Computed values

formula; space group; system; method; volume [Å³ per atom]
CaCo2O4; P2_1/m, No. 11; -; r2SCAN+rVV10; 10.6
Ti3W15In2; P4/mmm, No. 123; -; DFT (r2SCAN); 16.5
BaGdCuTe3; Cmcm, No. 63; -; DFT (r2SCAN); 31.9
Ca6Sn2Ge; P-62m, No. 189; -; DFT (r2SCAN); 30.8
ThNb4C5; R-3m, No. 166; -; DFT (r2SCAN); 12.4
Mg4Cr3O13; P-43m; -; r2SCAN+U; 26.9
SnI2F2; I4/mmm, No. 139; -; r2SCAN+rVV10; 29.0
Ti4MoAl5; C2/m, No. 12; -; DFT (r2SCAN); 15.8
Ta5Si3B; P63/mcm; -; DFT (r2SCAN); 14.5
potassium tribromide (KBr3); Pnma, No. 62; -; r2SCAN+rVV10; 31.5
Rb2CdAu4Te4; C222, No. 21; -; r2SCAN+rVV10; 33.0
NaVBr3; Cmcm, No. 63; -; r2SCAN+rVV10; 28.5
Na3Sn5; I4/mmm, No. 139; -; DFT (r2SCAN); 25.9
KSrTiOsO6; Fddd, No. 70; -; hybrid DFT (HSE06); 11.9
Sc5Ga3; Pbam; -; DFT (r2SCAN); 20.4
BaSbCl; P2_1/m, No. 11; treated as non-magnetic; HSEsol; 30.7